Calculated properties

Within r2SCAN, neutral antisite Ge on the Sn sublattice (Ge_Sn) in rhombohedral SnGe11 [R3, rhombohedral] (48-atom simulation cell) is found to have an average outward displacement of the defect's nearest neighbors of -0.131 Å and a displacement d_max of the most displaced host atom of 0.134 Å.
A neutral vacancy on the O sublattice (V_O) (site 2 of 4) in orthorhombic Zn6CdO7 [Imm2, orthorhombic] (28-atom simulation cell) was studied in HSE06, where its average outward displacement of the defect's nearest neighbors equals -0.135 Å and its displacement d_max of the most displaced host atom equals 0.202 Å.
A neutral vacancy on the Rb sublattice (V_Rb) in tetragonal CdRb2Cl2Br2 [I4/mmm, tetragonal] (35-atom simulation cell) was studied in r2SCAN, where its average outward displacement of the defect's nearest neighbors equals 0.128 Å and its displacement d_max of the most displaced host atom equals 0.218 Å.
Within r2SCAN, a neutral vacancy on the Ge sublattice (V_Ge) (site 2 of 2) in trigonal Y2Ge [P31m, trigonal] (27-atom simulation cell) is found to have an average outward displacement of the defect's nearest neighbors of 0.074 Å and a displacement d_max of the most displaced host atom of 0.250 Å.